Computed values

Compound & Symmetry & System & Functional & Remark & Result \\
\hline
L12 Ni3Ge & Pm-3m & silicon replacing germanium, 1 out of 8 & LDA & doubtful: it includes the strain energy of another functional's geometry & substitution energy -0.80 eV \\
Mo2 V2 W1(0001) & R-3m & t_film = 17.7 Å & HSE & doubtful: it includes the strain energy of another functional's geometry & surface formation energy 3.32 J m-2 \\
Al3 As1 Ga1 P3 & - & thin (11-20)-oriented layer, ~10 Å thick, indexed on the ordered crystal's axes & LDA & - & calculated minimum direct energy gap 1.752 eV \\
Cu2 In1 S3 & Cm & - & r2SCAN+SOC & - & density of states N(E) averaged over approximately EF ± 0.4 eV 0.499 states/eV per atom \\
epsilon-Fe5Al8 & - & germanium replacing aluminum (11-fold site), 1 out of 16 & PBEsol+DMFT & - & maximum PM-phase persistent d-shell moment 1.567 μB; largest instantaneous d-shell magnetic moment 2.167 μB \\
Ba2 S3 Y1(10-10) & P-3m1 & t_film = 14.4 Å & HISS & doubtful: it includes the strain energy of another functional's geometry & surface formation energy 0.70 J m-2 \\
Cd1 Hg4 S2 Te3 & Cm & - & Stillinger-Weber (force field) & - & cell volume per atom 30.0 Å³/atom \\
Cd2Zn3S2Se3 & Imm2 & Sb substituting for Zn (next to 2 S and 2 Se), 1 in 9 & r2SCAN+D4 & - & substitution energy 3.36 eV \\
At2 Cd1 & R-3m & neutral astatine-on-cadmium antisite defect (site 1 of 2), periodic cell with 24 atoms & r2SCAN+D3(BJ) & doubtful: the moment doesn't fit the electron count, so bands are partly filled on this k-mesh & total magnetization of the cell 1.444 μB; largest atomic spin magnetic moment 0.545 μB \\
Hg2 Mg1 Se1 Te2(010) & Cm & t_film = 4.5 Å & r²SCAN & - & VBM depth below vacuum 5.67 eV \\
In1 Nb1 Ta1 & I4mm & gallium replacing indium, 1 out of 9 & r²SCAN & - & density of states N(E) averaged over approximately EF ± 0.4 eV 0.748 states/eV per atom \\
Bi4 Sc4 Se1 Te3 & I4mm & - & GGA-PBEsol & - & density of states N(E) averaged over approximately EF ± 0.4 eV 0.358 states/eV per atom \\
ilmenite CdSnO3 & R-3 & neutral Sn-on-Cd antisite, 40-atom cell, from the pure elements & SOGGA11 & doubtful: it includes the strain energy of another functional's geometry & defect formation energy 0.88 eV \\
Br4 Cs5 H1(110) & I4/mmm & t_film = 10.7 Å & r2SCAN+D3(BJ)+SOC & doubtful: it includes the strain energy of another functional's geometry & surface formation energy 0.13 J m-2 \\
Ca1 Ir1 Ta1(100) & P4/nmm & t_film = 11.1 Å & GGA-PBEsol & - & density of states N(E) averaged over approximately EF ± 0.2 eV 0.941 states/eV per atom \\
As2 Ca2 Ra1(11-20) & P-3m1 & t_film = 9.7 Å & SCAN & - & electron affinity 2.38 eV \\
Ca5InSi2 & Fmmm & neutral In-on-Si antisite, 32-atom cell & GGA-PBEsol & doubtful: the average over energy may be far from the value at the Fermi level itself, and can even change the other way & density of states N(E) averaged over approximately EF ± 0.4 eV 0.644 states/eV per atom \\
LiAg3Cl4 & I-42m & (100) surface, 8.7 Å film & r²SCAN & - & surface formation energy 0.31 J m-2 \\
Al1 O6 Si2 & C222 & - & BLYP & - & density of states N(E) averaged over approximately EF ± 0.4 eV 0.582 states/eV per atom \\
Al4 Fe7 Ge6 & Im-3m & - & BEEF-vdW & - & density of states N(E) averaged over approximately EF ± 0.4 eV 0.567 states/eV per atom; DOS spin polarization near EF -61.41 %; largest atomic spin magnetic moment 1.635 μB \\
tetragonal dimagnesium cobalt pentahydride & - & neutral magnesium-on-cobalt antisite defect, periodic cell with 32 atoms & GGA-PBEsol & doubtful: the moment doesn't fit the electron count, so bands are partly filled on this k-mesh & total magnetization of the cell 0.556 μB; largest atomic spin magnetic moment 0.133 μB \\
GeAs2 (germanium diarsenide) & - & neutral germanium-on-arsenic antisite defect (site 4 of 4) in a sheet, periodic cell with 48 atoms & r²SCAN & - & total magnetization of the cell 1 μB; largest atomic spin magnetic moment 0.261 μB \\
Co2 Fe1 In1 N1 & P2/m & aluminum replacing cobalt, 1 out of 12 & GGA-PBEsol & - & density of states N(E) averaged over approximately EF ± 0.4 eV 0.999 states/eV per atom; DOS spin polarization near EF -22.20 %; total magnetization of the cell 14.6 μB; largest atomic spin magnetic moment 1.564 μB \\
BaBe2N2 & I4/mcm & neutral N interstitial, 30-atom cell & MN15-L & - & total magnetization of the cell 1 μB; largest atomic spin magnetic moment 0.321 μB \\